Formula & Case & Functional & Remark & Quadrupole coupling C_Q of ⁶⁷Zn [MHz] & Field-gradient asymmetry η \\
\hline
amorphous InGaZnO4 & Zn atom (bonded to 5 O; to 4 O without the defect; 3.96 Å from the defect) at interstitial H (charge -1; as H on metal; nearest metals Zn at 1.8 Å, Ga at 1.8 Å, In at 2.1 Å, In at 2.7 Å and Zn at 3.1 Å) & r²SCAN & such values missed their lab check; a learned potential made the glass; usually not the lowest form at this charge; the sign means little, as η is near 1 & 15.9 & 0.93 \\